Calculated properties

V$_3$Cr$_2$ [I4/mmm] by DFT-LDA => density of states within about 0.4 eV of the Fermi level 1.194 states/eV per atom
Ca$_3$Pt$_2$Ga$_9$ [C2/m] by optPBE-vdW => density of states within about 0.4 eV of the Fermi level 0.331 states/eV per atom
Au$_3$F$_8$ [P2$_1$/c], F-site O (O$_{\mathrm{F}}$) (site 1 of 4), 3.12% O substitution by r²SCAN+D3(BJ) => density of states within about 0.4 eV of the Fermi level 0.238 states/eV per atom
Ta7Ni6 [R-3m] by r2SCAN meta-GGA => density of states within about 0.4 eV of the Fermi level 0.887 states/eV per atom